Computed values

Compound & Symmetry & System & Theory & Remark & Result \\
\hline
Pd5Ag2Se & I4mm & - & PET-OMat-S (machine-learned potential) & - & shear modulus (Hill average) 24.13 GPa; Young's modulus (Hill average) 67.53 GPa; elastic constant C11 116.2 GPa; elastic constant C12 105.5 GPa; elastic constant C13 96.32 GPa; elastic constant C33 196.7 GPa \\
TaIr$_{3}$Al$_{2}$ & P4/mmm & under 5 GPa & PET-MAD-S 1.6 (machine-learned potential) & - & shear modulus (Hill average) 132.5 GPa; Young's modulus (Hill average) 335.9 GPa; elastic constant C11 438.0 GPa; elastic constant C12 119.4 GPa; elastic constant C13 167.4 GPa; elastic constant C33 378.9 GPa \\
CTe$_{2}$ & Pa-3 & - & r2SCAN+D3(BJ) & - & shear modulus (Hill average) 2.49 GPa; Young's modulus (Hill average) 6.71 GPa; elastic constant C11 10.46 GPa; elastic constant C12 5.95 GPa; elastic constant C44 2.65 GPa; Poisson's ratio (Hill average) 0.350 \\
W$_{2}$CoNiSi$_{2}$ & R-3m & - & PET-OMat-S (machine-learned potential) & - & shear modulus (Hill average) 36.35 GPa; Young's modulus (Hill average) 102.4 GPa; elastic constant C11 214.8 GPa; elastic constant C12 185.8 GPa; elastic constant C13 148.1 GPa; elastic constant C33 283.5 GPa \\
HgSnSTe & P4/mmm & - & PET-MAD-S 1.6 (machine-learned potential) & - & shear modulus (Hill average) 21.70 GPa; Young's modulus (Hill average) 56.97 GPa; elastic constant C11 62.55 GPa; elastic constant C12 37.82 GPa; elastic constant C13 34.57 GPa; elastic constant C33 138.8 GPa \\
antifluorite Li$_{2}$S & - & - & DFT-PBEsol & - & shear modulus (Hill average) 33.66 GPa; Young's modulus (Hill average) 79.76 GPa; elastic constant C11 85.95 GPa; elastic constant C12 20.29 GPa; elastic constant C44 34.22 GPa \\
Ca2MoAgO6 & C2/m & - & MACE-MPA-0 (machine-learned potential) & - & shear modulus (Hill average) 19.34 GPa; Young's modulus (Hill average) 53.79 GPa; Poisson's ratio (Hill average) 0.390; longitudinal speed of sound in a polycrystal 4.839 km/s; transverse speed of sound in a polycrystal 2.052 km/s; elastic Debye temperature 288.4 K \\
NaLi2AcP2 & P-3m1 & - & PET-OMat-S (machine-learned potential) & - & shear modulus (Hill average) 40.04 GPa; Young's modulus (Hill average) 94.34 GPa; elastic constant C11 106.9 GPa; elastic constant C12 24.72 GPa; elastic constant C13 23.07 GPa; elastic constant C33 86.28 GPa \\
Ir3Ag4Cu & P2/m & - & SevenNet-0 (machine-learned potential) & - & shear modulus (Hill average) 30.98 GPa; Young's modulus (Hill average) 87.28 GPa; Poisson's ratio (Hill average) 0.409; longitudinal speed of sound in a polycrystal 3.792 km/s; transverse speed of sound in a polycrystal 1.491 km/s; elastic Debye temperature 199.8 K \\
U$_{2}$Nb & P6/mmm & - & PET-MAD-S 1.6 (machine-learned potential) & - & shear modulus (Hill average) 28.11 GPa; Young's modulus (Hill average) 78.76 GPa; elastic constant C11 189.3 GPa; elastic constant C12 152.6 GPa; elastic constant C13 81.77 GPa; elastic constant C33 191.8 GPa \\
ZrPd$_{5}$In & P4/mmm & - & MACE-MPA-0 (machine-learned potential) & - & shear modulus (Hill average) 45.75 GPa; Young's modulus (Hill average) 121.4 GPa; elastic constant C11 168.1 GPa; elastic constant C12 108.5 GPa; elastic constant C13 93.81 GPa; elastic constant C33 137.0 GPa \\
Ba2IrCuCd4 & Amm2 & - & PET-MAD-S 1.6 (machine-learned potential) & - & shear modulus (Hill average) 18.29 GPa; Young's modulus (Hill average) 47.24 GPa; Poisson's ratio (Hill average) 0.292; longitudinal speed of sound in a polycrystal 2.797 km/s; transverse speed of sound in a polycrystal 1.517 km/s; elastic Debye temperature 171.0 K \\
Co$_{7}$Pb & I4/mmm & - & EAM (force field) & - & shear modulus (Hill average) 36.96 GPa; Young's modulus (Hill average) 102.5 GPa; elastic constant C11 198.5 GPa; elastic constant C12 115.9 GPa; elastic constant C13 140.5 GPa; elastic constant C33 162.1 GPa \\
W$_{4}$Pd$_{5}$Pt$_{3}$ & C2 & - & PET-OMat-S (machine-learned potential) & - & shear modulus (Hill average) 99.60 GPa; Young's modulus (Hill average) 262.6 GPa; Poisson's ratio (Hill average) 0.318; longitudinal speed of sound in a polycrystal 4.718 km/s; transverse speed of sound in a polycrystal 2.436 km/s; elastic Debye temperature 327.2 K \\
Zn2In2GaGe & P1 & - & PET-MAD-S 1.6 (machine-learned potential) & doubtful & shear modulus (Hill average) 14.15 GPa; Young's modulus (Hill average) 38.62 GPa; Poisson's ratio (Hill average) 0.365; longitudinal speed of sound in a polycrystal 3.097 km/s; transverse speed of sound in a polycrystal 1.429 km/s; elastic Debye temperature 176.3 K \\
Mg$_{4}$Pt$_{3}$Hg & P4/mmm & - & PET-OMat-S (machine-learned potential) & - & shear modulus (Hill average) 30.71 GPa; Young's modulus (Hill average) 83.55 GPa; elastic constant C11 152.9 GPa; elastic constant C12 52.00 GPa; elastic constant C13 93.96 GPa; elastic constant C33 111.7 GPa \\